{"formula": "In0.0625Al0.9375As0.6875P0.3125/AlAs0.8125P0.1875 on GaAs(001)", "xc": "HSE06 + spin-orbit coupling", "Ec(AlAs0.8125P0.1875) - Ec(In0.0625Al0.9375As0.6875P0.3125) [eV]": -0.007, "Ev(In0.0625Al0.9375As0.6875P0.3125) - Ev(AlAs0.8125P0.1875) [eV]": 0.007, "calculated bandgap of In0.0625Al0.9375As0.6875P0.3125 [eV]": 1.959, "calculated bandgap of AlAs0.8125P0.1875 [eV]": 1.959}
{"formula": "CdS0.875Te0.125/Zn0.25Cd0.75S0.25Se0.75 on InP(001)", "xc": "HSE06 + spin-orbit coupling", "Ec(Zn0.25Cd0.75S0.25Se0.75) - Ec(CdS0.875Te0.125) [eV]": 0.069, "Ev(CdS0.875Te0.125) - Ev(Zn0.25Cd0.75S0.25Se0.75) [eV]": -0.035, "calculated bandgap of CdS0.875Te0.125 [eV]": 1.626, "calculated bandgap of Zn0.25Cd0.75S0.25Se0.75 [eV]": 1.660}
{"formula": "AlP/AlGaP (Al content 37.5%) heterojunction on a (001) GaP substrate", "xc": "HSE06 + spin-orbit coupling", "Ec(Al0.375Ga0.625P) - Ec(AlP) [eV]": 0.390, "Ev(AlP) - Ev(Al0.375Ga0.625P) [eV]": -0.379, "calculated bandgap of AlP [eV]": 2.204, "calculated bandgap of Al0.375Ga0.625P [eV]": 2.215}
{"formula": "In0.125Al0.3125Ga0.5625P/AlP on GaP(001)", "xc": "HSE06 + spin-orbit coupling", "Ec(AlP) - Ec(In0.125Al0.3125Ga0.5625P) [eV]": -0.377, "Ev(In0.125Al0.3125Ga0.5625P) - Ev(AlP) [eV]": 0.496, "calculated bandgap of In0.125Al0.3125Ga0.5625P [eV]": 2.085, "calculated bandgap of AlP [eV]": 2.204}
{"formula": "CdMgTe (Cd content 62.5%)/CdTe heterojunction on a (110) CdTe substrate", "xc": "HSE06 + spin-orbit coupling", "Ec(CdTe) - Ec(Cd0.625Mg0.375Te) [eV]": -0.319, "Ev(Cd0.625Mg0.375Te) - Ev(CdTe) [eV]": -0.236, "calculated bandgap of Cd0.625Mg0.375Te [eV]": 1.821, "calculated bandgap of CdTe [eV]": 1.266}
{"formula": "KTaO3/Ba0.5Sr0.5Hf0.5Sn0.5O3 heterojunction on a (001) SrHfO3 substrate", "xc": "a dielectric-dependent hybrid + spin-orbit coupling", "remark": "this method failed a lab check: barrier for electrons", "Ec(Ba0.5Sr0.5Hf0.5Sn0.5O3) - Ec(KTaO3) [eV]": 2.597}
{"formula": "BaTiO3/NaTaO3 heterojunction on a (001) BaTiO3 substrate", "xc": "a dielectric-dependent hybrid + spin-orbit coupling", "remark": "this method failed a lab check: barrier for electrons", "Ec(NaTaO3) - Ec(BaTiO3) [eV]": 0.479}
{"formula": "InP/In0.875Ga0.125As on InAs0.1875P0.8125(001)", "xc": "HSE06 + spin-orbit coupling", "Ec(In0.875Ga0.125As) - Ec(InP) [eV]": -0.463, "Ev(InP) - Ev(In0.875Ga0.125As) [eV]": -0.493, "calculated bandgap of InP [eV]": 1.320, "calculated bandgap of In0.875Ga0.125As [eV]": 0.363}
{"formula": "InAs/Al0.125Ga0.875As0.3125Sb0.6875 on InAs(110)", "xc": "HSE06 + spin-orbit coupling", "Ec(Al0.125Ga0.875As0.3125Sb0.6875) - Ec(InAs) [eV]": 0.604, "Ev(InAs) - Ev(Al0.125Ga0.875As0.3125Sb0.6875) [eV]": -0.481, "calculated bandgap of InAs [eV]": 0.300, "calculated bandgap of Al0.125Ga0.875As0.3125Sb0.6875 [eV]": 0.423}
{"formula": "Si/SiGe (Ge content 81.25%) heterojunction on a (001) Si0.75Ge0.25 substrate", "xc": "HSE06 + spin-orbit coupling", "Ec(Si0.1875Ge0.8125) - Ec(Si) [eV]": 0.455, "Ev(Si) - Ev(Si0.1875Ge0.8125) [eV]": -0.725, "calculated bandgap of Si [eV]": 0.961, "calculated bandgap of Si0.1875Ge0.8125 [eV]": 0.692}
{"formula": "In0.625Ga0.375As0.875Sb0.125/In0.6875Al0.3125As0.4375Sb0.5625 heterojunction on a (001) GaSb substrate", "xc": "HSE06 + spin-orbit coupling", "Ec(In0.6875Al0.3125As0.4375Sb0.5625) - Ec(In0.625Ga0.375As0.875Sb0.125) [eV]": 0.653, "Ev(In0.625Ga0.375As0.875Sb0.125) - Ev(In0.6875Al0.3125As0.4375Sb0.5625) [eV]": -0.137, "calculated bandgap of In0.625Ga0.375As0.875Sb0.125 [eV]": 0.106, "calculated bandgap of In0.6875Al0.3125As0.4375Sb0.5625 [eV]": 0.622}
{"formula": "GaP0.1875Sb0.8125/InAs on GaP0.1875Sb0.8125(110)", "xc": "HSE06 + spin-orbit coupling", "Ec(InAs) - Ec(GaP0.1875Sb0.8125) [eV]": -0.768, "Ev(GaP0.1875Sb0.8125) - Ev(InAs) [eV]": 0.415, "calculated bandgap of GaP0.1875Sb0.8125 [eV]": 0.712, "calculated bandgap of InAs [eV]": 0.360}